Calculated properties

We ran HSE06 on the Si_P^{0} defect in Hf6Si2P (#157) (54-atom cell, chemical potentials of the pure elements) (remark: doubtful: it includes the strain energy of another functional's geometry) and found that its ΔEf is 1.13 eV.
We ran r2SCAN+rVV10 on the La5CoAu2 (100) surface (#55) (film 9.0 angstroms in thickness) and found that its work function φ is 2.76 eV.
When the (100) surface of LaFe2AlO6 (Imm2) (11.1 Å film) is calculated with r²SCAN, the net spin moment is 1.00 μ_B/atom.
We ran PBEsol on RbDyO2 (#166) and found that its cell parameter a is 3.461 Å and its cell parameter along the c axis is 19.32 Å. As measured, it has a = 3.48, c = 19.4 Å (α-NaFeO2 type).
When the AuCu4 (010) surface (#71) (film 7.1 angstroms in thickness) is calculated with HSE06, the density of states within about 0.2 eV of the Fermi energy is 0.257 states/eV per atom.
When the C_i^{0} defect in Nb5Pd2 (#139) (simulation box of 35 atoms) is calculated with r2SCAN+SOC, the density of states within about 0.4 eV of the Fermi energy is 0.819 states/eV per atom.
When the v_Te^{0} defect (site 1 of 6) in WMo3S2Te6 (#8) (simulation box of 24 atoms) is calculated with rVV10 (remark: doubtful), the net μ_spin per cell is 0.222 μ_B and the max. atomic spin moment ms is 0.102 μ_B.
When the Cu_Mg defect in MgCd2HgS4 (#121) (1/4 substitution) is calculated with r2SCAN+D3(BJ)-ATM, the calculated energy gap between occupied and unoccupied states is 0.000 eV.
We ran LDA on the v_P^{0} defect (site 4 of 7) in In2Ga2Al3P7 (#160) (simulation box of 42 atoms) (remark: doubtful) and found that its net μ_spin per cell is 0.000 μ_B and its max. atomic spin moment ms is 0.000 μ_B.
When the FeNi5Ga2 (100) surface (#139) (film 9.2 angstroms in thickness) is calculated with r²SCAN, the surface energy σ is 1.86 J m-2.
When a neutral B interstitial in Y2TaPd9 (P4/mmm) (24-atom cell, from the pure elements) is calculated with WC (remark: doubtful: it includes the strain energy of another functional's geometry), the ΔEf is 0.13 eV.
We ran HSE06 on the VRh4Pt4 (110) surface (#139) (film 11.5 angstroms in thickness) and found that its calculated electronic band gap is 0.00 eV.
When the Ru_Pt^{0} defect (site 1 of 5) in RuPt14Pd (#123) (simulation box of 32 atoms) is calculated with HSE06, the density of states within about 0.4 eV of the Fermi energy is 1.072 states/eV per atom.
We ran MACE-MPA-0 (machine-learned potential) on Zn2Ga2Al3 (#12) and found that its bulk modulus K is 66 GPa.
When orthorhombic YFeO3 (Pnma) is calculated with r²SCAN, the net spin moment is 0.92 μ_B/atom.
When the Y3Ge2Si2 (001) surface (#12) (film 6.7 angstroms in thickness) is calculated with r2SCAN+SOC, the work function φ is 2.74 eV.
We ran LDA on the CrRh2 (010) surface (#63) (film 20.5 angstroms in thickness) and found that its calculated electronic band gap is 0.00 eV.
When a neutral Sn interstitial in Sc6Sn2N (Fm-3m) (36-atom cell, from the pure elements) is calculated with r2SCAN-L (remark: doubtful: it includes the strain energy of another functional's geometry), the ΔEf is 2.63 eV.
We ran PBEsol on the (010) surface of HfZr2Rh2NiAl3 (Amm2) (12.1 Å film) and found that its surface energy σ is 2.24 J m-2.
We ran r²SCAN on the v_F^{0} defect (5-fold site) in Ba2CuF6 (#64) (36-atom cell, chemical potentials of the pure elements) and found that its ΔEf is 4.09 eV.
We ran r²SCAN on the Sc_Ga^{0} defect in Sc2InGa2N5 (#166) (simulation box of 40 atoms) and found that its average outward displacement of the defect's nearest neighbors is 0.050 Å and its maximum atomic displacement in the host lattice is 0.074 Å.
We ran PBEsol on the (100) surface of Ru2CuAl3 (P4/nmm) (10.6 Å film) and found that its surface energy σ is 2.01 J m-2.
When the (100) surface of Ir3Zn (I4/mmm) (5.7 Å film) is calculated with HSE06, the work function φ is 5.37 eV.
We ran MACE-MPA-0 (machine-learned potential) on Hf3ZrO8 (#6) and found that its bulk modulus K is 221 GPa.
When the zircon-type terbium vanadate (100) surface (film 10.7 angstroms in thickness) is calculated with r²SCAN, the net spin moment is 1.00 μ_B/atom.
When the Zn_Mg^{0} defect (site 2 of 3) in Mg3ZnO4 (#12) (32-atom cell, chemical potentials of the pure elements) is calculated with HSE06 (remark: doubtful: it includes the strain energy of another functional's geometry), the ΔEf is 2.61 eV.
We ran r²SCAN on MgZn2Se2Te (#8) and found that its E_onset (α = 10 μm⁻¹) is 3.309 eV, its reflectance R at λ = 589 nm is 21.41 %, its index of refraction at 589 nm is 2.720, its 589 nm extinction coefficient is 0.079, its index of refraction at 193 nm is 2.021 and its 193 nm extinction coefficient is 2.019.
We ran r²SCAN on Sn substituting for As (site 2 of 6) in In4Ga3As6Sb (Cm) (1 in 18) and found that its cell parameter a is 7.351 Å, its length of lattice vector b is 4.240 Å, its cell parameter along the c axis is 24.59 Å, its avg. dopant–NN distance (4 neighbors) is 2.743 Å and its per-atom volume change ΔV/V0 is 1.083 %.
When Fe3CuSb4Te4 (#6) is calculated with PBEsol (remark: not the ground state), the density of states within about 0.4 eV of the Fermi energy is 0.852 states/eV per atom, the electron spin polarization in an energy window around EF is -54.46 %, the G_VRH is 12.35 GPa, the modulus of elasticity (Hill average) is 33.86 GPa, the maximum zone-centre vibrational frequency of the computational cell is 253.7 1/cm and the max. atomic spin moment ms is 2.338 μ_B.
We ran r²SCAN on the anticotunnite magnesium silicide (001) surface (film 4.0 angstroms in thickness) and found that its E_vac − E_VBM is 3.02 eV.
When the Cl_Te defect in tetradymite-type Sb2SeTe2 (1/14 substitution) is calculated with LAK (remark: doubtful: it includes the strain energy of another functional's geometry), the substitution energy E_sub is -0.81 eV.
We ran HSE06 on the Sn_Si defect (next to 5 Si, 1 Ta and 4 W) in TaW2Mo2Si10 (#139) (5% Sn doping) and found that its density of states within about 0.4 eV of the Fermi energy is 0.130 states/eV per atom.